First-principles data

[HSE06@PBE] ZnO [P42/mnm], (100) surface, 5.6 Å film: calculated bandgap = 3.15 eV [experiment: bulk ZnO (hexagonal, P63mc): band gap = 3.3 eV]